Na2BiAsS4 (space group P1); HSE06; calculated least direct gap: 1.66 eV
Ta₂Sc₂C₃N (space group No. 166); r²SCAN, for the best-conducting or the mean polarisation (remark: above a zero of ε1 at 1.68 eV that is too damped to count); energy of the lowest plasmon for the best-conducting or the mean polarisation: 17.24 eV